{"formula": "a-InZnO (In:Zn = 1:2)", "case": "O atom (bonded to 2 In and 2 Zn at 1.97 to 2.20 Å), pristine structure from quench run 3", "xc": "HSE06 on r2SCAN geometries", "remark": "such values missed their lab check; a learned potential made the glass", "¹⁷O C_Q [MHz]": 1.61}
{"formula": "amorphous In-Ga oxide (In:Ga = 1:5)", "case": "O atom (bonded to 3 Ga; 3.73 Å from the defect) at an O vacancy (charge +2; the missing O was bonded to 3 Ga; nearest metals Ga at 2.0 Å, Ga at 2.0 Å, Ga at 2.3 Å, Ga at 2.8 Å and Ga at 3.0 Å)", "xc": "LAK on r2SCAN geometries", "remark": "such values missed their lab check; a learned potential made the glass", "¹⁷O C_Q [MHz]": 3.40}
{"formula": "a-InGaZnO (In:Ga:Zn = 1:3:2)", "case": "O atom (bonded to 1 In and 3 Zn; 2.87 Å from the defect) at an O vacancy holding two H (charge +2; as one H on metal and a hydroxyl; the missing O was bonded to 1 Ga and 3 Zn; nearest metals Zn at 1.8 Å, Zn at 1.9 Å, Ga at 2.2 Å, Zn at 2.9 Å and Ga at 3.3 Å)", "xc": "LAK on r2SCAN geometries", "remark": "such values missed their lab check; a learned potential made the glass", "¹⁷O C_Q [MHz]": 2.69}
{"formula": "a-InGaZnO (In:Ga:Zn = 3:2:1)", "case": "O atom (bonded to 2 In and 1 Ga; 2.67 Å from the defect) at an O vacancy (charge +2; the missing O was bonded to 2 In and 1 Ga; nearest metals Ga at 2.3 Å, In at 2.5 Å, In at 2.6 Å, Zn at 2.9 Å and In at 3.1 Å)", "xc": "LAK on r2SCAN geometries", "remark": "such values missed their lab check; a learned potential made the glass", "¹⁷O C_Q [MHz]": 4.64}
{"formula": "a-InGaZnO4 at a low density of 4.75 g/cm³", "case": "O atom (bonded to 1 In, 1 Ga and 1 Zn; to 2 In, 1 Ga and 1 Zn without the defect; 3.94 Å from the defect) at an O vacancy (charge +2; the missing O was bonded to 3 In and 1 Ga; nearest metals In at 2.0 Å, In at 2.2 Å, Ga at 2.4 Å, In at 2.8 Å and Zn at 3.6 Å)", "xc": "HSE06 on r2SCAN geometries", "remark": "such values missed their lab check; a learned potential made the glass; includes a lasting rearrangement of the glass", "¹⁷O C_Q [MHz]": 4.64}
{"formula": "a-GaZnO (Ga:Zn = 2:1)", "case": "O atom (bonded to 2 Ga and 1 Zn; 2.56 Å from the defect) at interstitial H (charge +1; as a hydroxyl; nearest metals Ga at 2.5 Å, Ga at 2.6 Å, Ga at 2.7 Å, Zn at 2.9 Å and Ga at 2.9 Å)", "xc": "HSE06 on r2SCAN geometries", "remark": "such values missed their lab check; a learned potential made the glass; includes a lasting rearrangement of the glass", "¹⁷O C_Q [MHz]": 5.33}
{"formula": "a-InGaZnO (In:Ga:Zn = 1:3:6)", "case": "O atom (bonded to 2 Ga and 2 Zn; 3.44 Å from the defect) at an O vacancy (charge 0; the missing O was bonded to 1 Ga and 3 Zn; nearest metals Ga at 1.6 Å, Zn at 1.7 Å, Zn at 1.8 Å, Zn at 2.7 Å and Zn at 3.0 Å)", "xc": "HSE06 on r2SCAN geometries", "remark": "such values missed their lab check; a learned potential made the glass", "¹⁷O C_Q [MHz]": 2.19}
{"formula": "a-InGaZnO (In:Ga:Zn = 1:4:1)", "case": "O atom (neighbours Ga at 1.82 Å (which has 4 O), Ga at 1.93 Å (5 O), In at 2.22 Å (2 O); 3.57 Å from the defect) at an O vacancy holding one H (charge -1; as H on metal; the missing O was bonded to 1 In and 2 Ga; nearest metals Ga at 1.8 Å, Ga at 2.0 Å, In at 2.5 Å, Zn at 3.3 Å and Ga at 3.4 Å)", "xc": "r²SCAN", "remark": "such values missed their lab check; a learned potential made the glass; it may ionize in a larger cell; metals trap two of the electrons, and in HSE06 such forms are almost never as stable as charge +1", "¹⁷O C_Q [MHz]": 5.00, "quadrupole asymmetry parameter η": 0.67}
{"formula": "a-GaZnO (Ga:Zn = 1:1)", "case": "O atom (bonded to 3 Ga and 1 Zn at 1.92 to 2.18 Å), pristine structure from quench run 3", "xc": "r²SCAN", "remark": "such values missed their lab check; a learned potential made the glass", "¹⁷O C_Q [MHz]": 2.67, "quadrupole asymmetry parameter η": 0.54}
{"formula": "amorphous In-Ga oxide (In:Ga = 1:1)", "case": "O atom (bonded to 3 In and 1 Ga; 3.32 Å from the defect) at an O vacancy holding two H (charge +2; as one H on metal and a hydroxyl; the missing O was bonded to 2 In and 2 Ga; nearest metals Ga at 2.0 Å, In at 2.3 Å, Ga at 2.3 Å, In at 3.0 Å and In at 3.3 Å)", "xc": "LAK on r2SCAN geometries", "remark": "such values missed their lab check; a learned potential made the glass", "¹⁷O C_Q [MHz]": 4.02}
{"formula": "a-InZnO (In:Zn = 1:5)", "case": "O atom (bonded to 4 Zn; 3.93 Å from the defect) at interstitial H (charge -1; as a hydroxyl; nearest metals Zn at 2.4 Å, Zn at 2.4 Å, Zn at 2.4 Å, Zn at 2.6 Å and Zn at 2.7 Å)", "xc": "HSE06 on r2SCAN geometries", "remark": "such values missed their lab check; a learned potential made the glass; metals trap two of the electrons, and in HSE06 such forms are almost never as stable as charge +1; includes a lasting rearrangement of the glass; the sign means little, as η is near 1", "¹⁷O C_Q [MHz]": -1.55}
{"formula": "amorphous In-Zn oxide (In:Zn = 1:3)", "case": "O atom (bonded to 4 Zn; 3.98 Å from the defect) at an O vacancy holding one H (charge +1; as H on metal; the missing O was bonded to 3 In and 1 Zn; nearest metals In at 2.0 Å, In at 2.3 Å, Zn at 2.6 Å, In at 2.7 Å and In at 3.6 Å)", "xc": "r²SCAN", "remark": "such values missed their lab check; a learned potential made the glass", "¹⁷O C_Q [MHz]": 2.29, "quadrupole asymmetry parameter η": 0.85}
{"formula": "amorphous In-Ga oxide (In:Ga = 1:2)", "case": "O atom (bonded to 2 In and 1 Ga; 2.95 Å from the defect) at interstitial H (charge +1; as a hydroxyl; nearest metals Ga at 2.3 Å, Ga at 2.4 Å, In at 2.8 Å, Ga at 3.0 Å and Ga at 3.0 Å)", "xc": "HSE06 on r2SCAN geometries", "remark": "such values missed their lab check; a learned potential made the glass", "¹⁷O C_Q [MHz]": -4.57}
{"formula": "a-GaZnO (Ga:Zn = 1:5)", "case": "O atom (bonded to 2 Ga and 1 Zn; 3.52 Å from the defect) at interstitial H (charge -1; as a hydroxyl; nearest metals Zn at 2.5 Å, Zn at 2.5 Å, Zn at 2.8 Å, Zn at 2.9 Å and Ga at 3.0 Å)", "xc": "HSE06 on r2SCAN geometries", "remark": "such values missed their lab check; a learned potential made the glass; metals trap two of the electrons, and in HSE06 such forms are almost never as stable as charge +1; includes a lasting rearrangement of the glass", "¹⁷O C_Q [MHz]": 5.29}
{"formula": "a-InGaZnO (In:Ga:Zn = 5:1:6)", "case": "O atom (bonded to 2 In and 1 Zn; 3.95 Å from the defect) at interstitial H (charge -1; as H on metal; nearest metals Zn at 1.7 Å, In at 1.9 Å, Zn at 2.2 Å, Zn at 3.3 Å and Zn at 3.3 Å)", "xc": "r²SCAN", "remark": "such values missed their lab check; a learned potential made the glass; usually not the lowest form at this charge", "¹⁷O C_Q [MHz]": 3.18, "quadrupole asymmetry parameter η": 0.42}
{"formula": "a-InGaZnO (In:Ga:Zn = 2:3:1)", "case": "O atom (bonded to 2 In and 1 Zn; 2.76 Å from the defect) at interstitial H (charge +1; as a hydroxyl; nearest metals Zn at 2.5 Å, Ga at 2.6 Å, In at 2.6 Å, In at 2.7 Å and In at 2.7 Å)", "xc": "LAK on r2SCAN geometries", "remark": "such values missed their lab check; a learned potential made the glass", "¹⁷O C_Q [MHz]": 4.96}
{"formula": "a-GaZnO (Ga:Zn = 1:2)", "case": "O atom (bonded to 1 Ga and 3 Zn; 2.56 Å from the defect) at an O vacancy holding two H (charge +2; as one H on metal and a hydroxyl; the missing O was bonded to 1 Ga and 3 Zn; nearest metals Ga at 1.7 Å, Zn at 2.3 Å, Zn at 2.8 Å, Zn at 3.0 Å and Zn at 3.4 Å)", "xc": "HSE06 on r2SCAN geometries", "remark": "such values missed their lab check; a learned potential made the glass", "¹⁷O C_Q [MHz]": -2.71}
{"formula": "a-InGaZnO (In:Ga:Zn = 3:1:1)", "case": "O atom (bonded to 1 In, 1 Ga and 1 Zn at 1.88 to 2.10 Å), pristine structure from quench run 8", "xc": "HSE06 on r2SCAN geometries", "remark": "such values missed their lab check; a learned potential made the glass", "¹⁷O C_Q [MHz]": 3.51}
{"formula": "a-InZnO (In:Zn = 5:1)", "case": "O atom (neighbours In at 2.11 Å (which has 5 O), In at 2.12 Å (5 O), In at 2.23 Å (6 O), In at 2.27 Å (6 O); 3.8 Å from the defect) at an O vacancy (charge +2; the missing O was bonded to 3 In; nearest metals In at 1.9 Å, In at 2.1 Å, In at 3.0 Å, In at 3.6 Å and In at 3.7 Å)", "xc": "r²SCAN", "remark": "such values missed their lab check; a learned potential made the glass; includes a lasting rearrangement of the glass", "¹⁷O C_Q [MHz]": 4.00, "quadrupole asymmetry parameter η": 0.64}
{"formula": "amorphous In-Zn oxide (In:Zn = 1:1)", "case": "O atom (neighbours Zn at 1.95 Å (which has 4 O), Zn at 1.99 Å (4 O), In at 2.11 Å (5 O), Zn at 2.21 Å (5 O); 3.24 Å from the defect) at an O vacancy holding one H (charge -1; as H on metal; the missing O was bonded to 1 In and 2 Zn; nearest metals Zn at 1.8 Å, In at 2.4 Å, Zn at 2.4 Å, In at 3.4 Å and Zn at 3.7 Å)", "xc": "HSE06 on r2SCAN geometries", "remark": "such values missed their lab check; a learned potential made the glass; it may ionize in a larger cell; metals trap two of the electrons, and in HSE06 such forms are almost never as stable as charge +1; the sign means little, as η is near 1", "¹⁷O C_Q [MHz]": -3.49, "quadrupole asymmetry parameter η": 0.92}
{"formula": "a-InGaO (In:Ga = 3:1)", "case": "O atom (bonded to 4 In; 3.47 Å from the defect) at an O vacancy holding one H (charge -1; as H on metal; the missing O was bonded to 3 In and 1 Ga; nearest metals In at 2.1 Å, In at 2.2 Å, Ga at 2.5 Å, In at 2.7 Å and In at 3.6 Å)", "xc": "r²SCAN", "remark": "such values missed their lab check; a learned potential made the glass; it may ionize in a larger cell; metals trap two of the electrons, and in HSE06 such forms are almost never as stable as charge +1", "¹⁷O C_Q [MHz]": -0.93, "quadrupole asymmetry parameter η": 0.81}
{"formula": "a-InGaZnO (In:Ga:Zn = 1:2:1)", "case": "O atom (bonded to 2 Ga and 1 Zn; 2.65 Å from the defect) at an O vacancy (charge +2; the missing O was bonded to 2 In, 1 Ga and 1 Zn; nearest metals In at 2.3 Å, In at 2.5 Å, Ga at 2.5 Å, Zn at 2.5 Å and In at 3.3 Å)", "xc": "HSE06 on r2SCAN geometries", "remark": "such values missed their lab check; a learned potential made the glass", "¹⁷O C_Q [MHz]": 5.38}
{"formula": "a-InGaO (In:Ga = 2:1)", "case": "O atom (bonded to 1 In and 2 Ga; 3.67 Å from the defect) at interstitial H (charge +1; as a hydroxyl; nearest metals In at 2.5 Å, In at 2.6 Å, In at 2.8 Å, Ga at 2.9 Å and In at 3.0 Å)", "xc": "LAK on r2SCAN geometries", "remark": "such values missed their lab check; a learned potential made the glass; includes a lasting rearrangement of the glass", "¹⁷O C_Q [MHz]": 5.45}
{"formula": "a-GaZnO (Ga:Zn = 5:1)", "case": "O atom (bonded to 3 Ga at 1.87 to 1.92 Å) (the lower in coupling of 2 such), pristine structure from quench run 5", "xc": "r²SCAN", "remark": "such values missed their lab check; a learned potential made the glass", "¹⁷O C_Q [MHz]": 5.26, "quadrupole asymmetry parameter η": 0.34}
{"formula": "a-InGaZnO (In:Ga:Zn = 5:1:3)", "case": "O atom (bonded to 2 In and 2 Zn; 3.77 Å from the defect) at an O vacancy (charge +2; the missing O was bonded to 1 In and 3 Zn; nearest metals Zn at 2.2 Å, In at 2.2 Å, Zn at 2.3 Å, Zn at 2.3 Å and In at 2.8 Å)", "xc": "LAK on r2SCAN geometries", "remark": "such values missed their lab check; a learned potential made the glass; the sign means little, as η is near 1", "¹⁷O C_Q [MHz]": -1.65}